{"compound": "low-density a-InGaZnO4 model with ρ = 5.53 g·cm⁻³", "system": "O atom (bonded to 1 In, 1 Ga and 1 Zn; 2.73 Å from the defect) at an O vacancy holding one H (charge +1; as H on metal; the missing O was bonded to 1 In and 2 Ga; nearest metals Ga at 1.8 Å, Ga at 1.8 Å, In at 2.2 Å, Zn at 3.4 Å and In at 3.4 Å)", "method": "DFT (r2SCAN)", "remark": "such values missed their lab check; a learned potential made the glass", "¹⁷O C_Q [MHz]": 5.74, "electric-field-gradient (EFG) asymmetry η": 0.46}
{"compound": "amorphous SiO2 with 4.1 OH per nm²", "system": "reaction [C2H3O2]* + Hf(MeCp)2Me(OMe) → Me* + [C2H3O2]Hf(MeCp)2(OMe) (Hf(MeCp)2Me(OMe) = methoxo(methyl)bis(methylcyclopentadienyl)hafnium) at a full inhibitor layer of acetic acid (bound by AcOH + OH* → C2H3O2* + H2O; 3.4 per nm²), less one molecule per cell,, 1.45 nm² cell", "method": "optB88-vdW//r²SCAN+rVV10", "remark": "not checked against measurements; one patch of a glass that a learned potential made; the slab has a lower form", "energy of the adsorbed products relative to the separated reactants [eV]": -1.79}